1. monoclinic AsP (space group P2$_1$/m, monoclinic), 2D slab, 3 layers: vdW-DF2 conduction band minimum below the vacuum level 4.44 eV
2. orthorhombic Sr$_3$SSe$_2$ (space group Immm, orthorhombic): MACE-MPA-0+D3(BJ) (machine-learned potential) volume 29.0 Å³ per atom
3. SrCa2Cu2 (space group Cc), neutral Cu-on-Ca antisite (3-fold site), 30-atom cell, from the pure elements: GGA-PBEsol formation enthalpy 1.19 eV
4. monoclinic Ag$_4$HgGe$_2$S$_7$ (space group Cc, monoclinic), point defect Zn$_{Ag}$ (site 4 of 4), 1 in 8: HSE calculated largest gap near E$_F$ 1.212 eV, calculated energy separation between the highest filled and lowest empty states 0.000 eV
5. tetragonal Nb-W-Mo compound Nb$_3$WMo$_4$ (space group P4/mmm, tetragonal), point defect V$_{Nb}$ (q = 0) (site 1 of 2), 32-atom cell: r2SCAN+SOC density of electronic states g(E) within roughly 0.4 eV on either side of the Fermi level 0.663 states/eV per atom
6. Bi2Ge3O9 (space group P63/m), Ru substituting for Ge, 1 in 6: OFR2 (remark: doubtful: it includes the strain energy of another functional's geometry) substitution energy E$_{sub}$ 3.21 eV
7. (10-11)-oriented rhombohedral V-Mo compound VMo$_6$ surface (space group R-3m, rhombohedral), 7.5 Å film: LDA E$_{vac}$ − E$_F$ 4.50 eV
8. rhombohedral Y$_8$P$_3$Se$_4$S (space group R-3m, rhombohedral), point defect Sc$_{Y}$ (next to 2 P, 1 S and 3 Se), 1 in 16: HSE density of electronic states g(E) within roughly 0.4 eV on either side of the Fermi level 0.292 states/eV per atom